With HSE06, we obtain for RbInSe (space group Cmcm) (+1% uniaxial strain along [010]) a computed bandgap energy of 0.39 eV.
Calculations on V2Ru (space group P4/mmm) with HSE06 yield a computed bandgap energy of 0.00 eV.
With evGW0@r²SCAN, we obtain for RbLiCd₃O₄ (space group Cm) (uniaxially strained by +1% along [010]) a computed bandgap energy of 1.98 eV.
Calculations on HfTeH₂ (space group I4mm) with GLLB-SC yield a computed bandgap energy of 0.89 eV.